(10-10) NbMo4 surface (space group R-3m, no. 166) by r²SCAN → surface energy 3.06 J/m²
Mg2MnF6 (space group P4_2/mnm, no. 136), temperature: 300, mass of: Mn, mass: 24.3 by Boltzmann equation in r²SCAN, with Mn's mass set to 24.3 → mean width of the phonons, as a share of their frequency, at 300 K by the Boltzmann equation in r2SCAN, with one element's mass changed 1.80 %, share of the lattice thermal conductivity that is tunnelling between modes at 300 K by the Boltzmann equation in r2SCAN, with one element's mass changed 8.74 %, share of the heat-carrying phonons' scattering that is by four-phonon collisions at 300 K by the Boltzmann equation in r2SCAN, with one element's mass changed 9.8 %, free path beyond which half of the heat is carried at 300 K by the Boltzmann equation in r2SCAN, with one element's mass changed 14.3 nm
ordered Ga0.75Al0.25N (space group Pm, no. 6) by r²SCAN, from the elastic constants → longitudinal sound speed of a polycrystal 8.11 km/s, shear sound speed of a polycrystal 4.66 km/s, Debye temperature from the elastic constants 688 K
Sc4GaS3 (space group P6_3/mmc, no. 194) by r²SCAN → density 3.87 g/cm³, energy above competing phases 53 meV/atom, cohesive energy 5.20 eV/atom, states at Fermi level 0.49 per eV per atom